DFT results

Within r²SCAN ΔSCF on r²SCAN+rVV10 geometries, a C atom (in CO; bonded to O, and to Ru of the surface; one of 2 alike) of the adsorbed product of the step W(CO)5* → W(CO)4* + CO* (earlier: W(CO)6 dissociates at its bond to CO) on clean Ru(0001) (coverage 0.99 × 10¹⁴ cm⁻²) (remark: its lab check passed, but had no case like this; the product may have lower forms) is found to have a core-level C 1s binding energy (from the Fermi level, calibrated to one measured line) of 285.56 eV.
Within r²SCAN ΔSCF on r²SCAN+rVV10 geometries, a surface C atom (bonded to 3 H, and to C of the adsorbate; 0.1 Å below the adsorbate-free surface's top heavy atom) beside reacted MeCHO (turned into C3H7O (with CH3 from the slab, on Si)) on α-cristobalite SiO2 (101) with a trimethylsiloxy grafting density of 2.4 nm⁻² and a surface OH density of 2.4 nm⁻² (coverage 0.61 × 10¹⁴ cm⁻²) (remark: its lab check passed, but had no case like this; one of several forms of this termination; other products may be lower) is found to have a core-level C 1s binding energy (from the vacuum level of the adsorbate-free surface, calibrated to one measured line) of 289.68 eV.
Within r²SCAN ΔSCF on r²SCAN+rVV10 geometries, a C atom (in CH3; bonded to 3 H, and to Al of the surface) of reacted GaMe3 (split into C2H6Ga (on F) and CH3 (on Al)) on a-Al2O3 with F coverage of 7.2 nm⁻² (coverage 0.90 × 10¹⁴ cm⁻²) (remark: its lab check passed, but had no case like this; one small patch, and a learned potential made the glass; the surface is metastable, as it has a lower form; other products may be lower) is found to have a core-level C 1s binding energy (from the vacuum level of the adsorbate-free surface, calibrated to one measured line) of 289.80 eV.
A C atom (in CO; bonded to O, and to 2 Ru of the surface) of reacted W(CO)6 (split into C4O4W (on Al and Ru) and 2 × CO (on Ru)) on pristine RuAl(110) (coverage 1.00 × 10¹⁴ cm⁻²) was studied in RPBE ΔSCF on r²SCAN+rVV10 geometries (remark: its lab check passed, but had no case like this; other products may be lower), where its core-level C 1s binding energy (from the Fermi level, calibrated to one measured line) equals 285.63 eV.
A C atom (in C5O5W; bonded to O and W; one of 2 alike) of the adsorbed product of the step W(CO)6 → W(CO)5* + CO* on clean Mo(110) (coverage 0.89 × 10¹⁴ cm⁻²) was studied in RPBE ΔSCF on r²SCAN+rVV10 geometries (remark: its lab check passed, but had no case like this; the product may have lower forms), where its core-level C 1s binding energy (from the Fermi level, calibrated to one measured line) equals 285.58 eV.
Within PBEsol ΔSCF on r²SCAN+rVV10 geometries, a C atom (bonded to 2 O and C, and to N of the surface) of intact adsorbed acetic acid on aminated (001)-oriented monoclinic HfO2 with surface densities of 3.8 nm⁻² for bridging NH2 and 3.8 nm⁻² for bridging OH (coverage 0.95 × 10¹⁴ cm⁻²) (remark: its lab check passed, but had no case like this; the surface is metastable, as it has a lower form; at best metastable, as a reacted form is lower; a bond of the surface opens) is found to have a core-level C 1s binding energy (from the vacuum level of the adsorbate-free surface, calibrated to one measured line) of 293.52 eV.
Within PBEsol ΔSCF on r²SCAN+rVV10 geometries, a C atom (bonded to 2 O and C) of intact adsorbed EtCOOH on pristine NiAl(110) (coverage 1.08 × 10¹⁴ cm⁻²) (remark: its lab check passed, but had no case like this) is found to have a core-level C 1s binding energy (from the Fermi level, calibrated to one measured line) of 287.68 eV.
A C atom (in C5MoO5; bonded to O and Mo, and to Cu of the surface; one of 2 alike) of the adsorbed product of the step Mo(CO)6 → Mo(CO)5* + CO* on clean Cu(111) (coverage 1.14 × 10¹⁴ cm⁻²) was studied in RPBE ΔSCF on r²SCAN+rVV10 geometries (remark: its lab check passed, but had no case like this; the product may have lower forms), where its core-level C 1s binding energy (from the Fermi level, calibrated to one measured line) equals 285.84 eV.
Within r²SCAN ΔSCF on r²SCAN+rVV10 geometries, a C atom (bonded to 3 H and In; one of 3 alike) of intact adsorbed InMe3 on bare TiN(100) (coverage 0.86 per nm²) (remark: its lab check passed, but had no case like this; the hole is probably overscreened in this small cell) is found to have a core-level C 1s binding energy (from the Fermi level, calibrated to one measured line) of 284.57 eV.
Within RPBE ΔSCF on r²SCAN+rVV10 geometries, a C atom (bonded to 2 F and C, and to Rh of the surface; one of 2 alike) of intact adsorbed hexafluorobutadiene on clean Rh(111) (coverage 1.01 × 10¹⁴ cm⁻²) (remark: its lab check passed, but had no case like this) is found to have a core-level C 1s binding energy (from the Fermi level, calibrated to one measured line) of 287.16 eV.
Within PBEsol ΔSCF on r²SCAN+rVV10 geometries, a C atom (bonded to 3 C and Pt) of intact adsorbed Pt(MeCp)Me3 on InGaZnO4 (amorphous, bare surface) (coverage 0.86 × 10¹⁴ cm⁻²) (remark: its lab check passed, but had no case like this; one small patch, and a learned potential made the glass) is found to have a core-level C 1s binding energy (from the vacuum level of the adsorbate-free surface, calibrated to one measured line) of 291.07 eV.
A C atom (in C5H2F6O2; bonded to O and 2 C, and to Si of the surface) of reacted hexafluoroacetylacetone (enol) (inserted into a surface Si-Si bond) on Si(100)-(2×1), with one OH and one H on each dimer, and every OH on the same side of the row (coverage 0.85 per nm²) was studied in PBEsol ΔSCF on r²SCAN+rVV10 geometries (remark: its lab check passed, but had no case like this; other products may be lower), where its core-level C 1s binding energy (from the vacuum level of the adsorbate-free surface, calibrated to one measured line) equals 291.27 eV.
A C atom (in C2H10HfN3; bonded to 3 H and N; one of 2 alike) of the adsorbed product of the step N-Hf(NH2)(NMe2)2* + NH3 → N-Hf(NH2)2(NMe2)* + HNMe2 (earlier: Hf(NMe2)4 binds at N-H and loses NMe2 as HNMe2, then NH3 replaces the grafted group's NMe2 with NH2, releasing HNMe2) on β-Si3N4(0001) with 6.0 NH2 and 6.0 NH per nm² (coverage 0.67 per nm²) was studied in HSE06 ΔSCF on r²SCAN+rVV10 geometries (remark: its lab check passed, but had no case like this; the product may have lower forms), where its core-level C 1s binding energy (from the vacuum level of the adsorbate-free surface, calibrated to one measured line) equals 289.13 eV.